DFT results

amorphous La2Hf2O7, reaction La-O + NH3 → La-NH2 + H-O of one molecule with one La-O bond, at one 2.55 Å bond picked as typical, with the attacked La bonded to 8 O, and the leaving O to 1 Hf and 3 La at angles of 90°, 102° and 103° to the bond, at the transition state / r2SCAN+rVV10 (remark: a learned potential made the glass; other bonds change too; a higher saddle may lie on the way) / Bader charge on the attacked La atom: 2.14 e / partial charge (Bader) on the leaving O: -1.36 e / q_Bader(N of the molecule): -1.57 e / Bader charge on the transferred H atom: 0.61 e
amorphous phase of La₂Si₂O₇, reaction La-O + NH3 → La-NH2 + H-O of one molecule with one La-O bond, at one 2.16 Å bond picked for a low transition state and for a low product, with the attacked La bonded to 6 O, and the leaving O to 3 La at angles of 127° and 138° to the bond, at the transition state / r2SCAN+rVV10 (remark: a learned potential made the glass; the attacked bond doesn't fully break) / Bader charge on the attacked La atom: 2.21 e / partial charge (Bader) on the leaving O: -1.35 e / q_Bader(N of the molecule): -1.43 e / Bader charge on the transferred H atom: 0.56 e
amorphous phase of La₂O₃, reaction La-O + H2 → La-H + H-O of one molecule with one La-O bond, at one 2.31 Å bond picked as typical, with the attacked La bonded to 5 O, and the leaving O to 4 La at angles of 98°, 103° and 124° to the bond, in the product / r2SCAN+rVV10 (remark: a learned potential made the glass; other bonds change too; the attacked bond doesn't fully break) / Bader charge on the attacked La atom: 2.04 e / partial charge (Bader) on the leaving O: -1.37 e / net atomic charge of the molecule's attacking H from Bader analysis: -0.64 e / Bader charge on the transferred H atom: 0.60 e